Computed values

| compound | space group | case | functional | result |
|---|---|---|---|---|
| orthorhombic ordered TiGa$_{0.5}$Al$_{0.5}$ | Pmmm | (110) surface plane, 4.6 Å film | vdW-DF-cx | density of states within about 0.2 eV of the Fermi level 1.596 states/eV per atom |
| monoclinic MoReS$_4$ | Cm | - | MS2 | density of states within about 0.2 eV of the Fermi level 0.427 states/eV per atom |
| tetragonal Pb$_2$AlTaO$_6$ | P4/mmm | $\mathrm{Cl_{O}}$ center (next to 1 Al and 1 Ta), 1 in 18 | SevenNet-l3i5 (machine-learned potential) | substitution energy 2.67 eV |
| B2NP | R3m | - | HSE06@PBE | theoretical band gap 1.03 eV |